First-principles data

| Crystal | Space group | Theory | Result |
|---|---|---|---|
| NiPd3Cu4 | P4/mmm | r2SCAN meta-GGA | site moments (Ni) 0.63 μB |
| MnCoB2 | Pmc2_1 | r2SCAN meta-GGA | site moments (Mn) 2.19 μB; site moments (Co) 0.23 μB |